First-principles data

Q: What does rev-vdW-DF2 give for Ni in place of one Si atom in the top plane of the Ni/Si-terminated NiSi(111) surface (Ni relaxes to an off-site position, axes chosen so that b < a < c) (remark: a host atom moved far off its site)?
A: The signed vertical distance of Ni above the clean slab's top atoms is -0.93 Å, the off-center displacement of Ni is 1.20 Å, the Ni–Si NN distance is 2.22 Å, the Ni-to-nearest-Ni distance is 2.40 Å, the Ni Bader charge is -0.34 e and the greatest distance moved by a host atom is 1.48 Å.